First-principles data

r2SCAN+rVV10 predicts that Pd(SeO3)2 (P21/c, no. 14) has a volume of 14 Å³ per atom.
r2SCAN+rVV10 gives hafnon (HfSiO4) a bulk modulus of 243 GPa.
rev-vdW-DF2 predicts that RuIr8(NH3)2(AsS)8(S2) (P21/c, no. 14) has a net moment of 0.0 μB per atom.
r2SCAN+rVV10 gives the InTeI(111) surface (P21/c, no. 14) a surface energy of 0.2 J/m².
r2SCAN predicts that RbHf5N6 (P-3m1, no. 164) has a bulk modulus of 189 GPa.
r2SCAN predicts that CsTb3Cu8Ge8 (P4/mmm, no. 123) has a shear modulus of 34 GPa and a Young's modulus of 87 GPa.
band alignment in G0W0 (on r2SCAN's bands) gives the K2AlICl4(110) surface (Pbcm, no. 57) (remark: about 0.8 eV more on a face of like energy) an ionisation energy by G0W0 at the most stable face of 7.06 eV and an electron affinity by G0W0 at the most stable face of 0.95 eV.
r2SCAN predicts that Th10Pt8Sn5 (I4/mcm, no. 140) has an energy of formation of -1.1 eV per atom.
r2SCAN+rVV10 gives the (100) surface of CdSc2Se4 (Fd-3m) a surface energy of 0.7 J/m².
r2SCAN+rVV10 predicts that La5RhTe4 (P-42m) has a shear modulus of 24 GPa and a Young's modulus of 64 GPa.
r2SCANh predicts that Ag15BiAl16Te8S24 (P1, no. 1) (nonmagnetic calculation) has an energy of formation of -0.8 eV per atom.
PBEsol predicts that Sc3C2F (Cmcm, no. 63) has a shear modulus of 107 GPa and a Young's modulus of 255 GPa.